With WC, we obtain for Au3Sn6Bi2Sb (space group C2/m) (remark: doubtful: it includes the strain energy of another functional's geometry) a mixing energy relative to AuSn2Sb and AuSn2Bi in the R-3m structure of 1.201 meV per atom.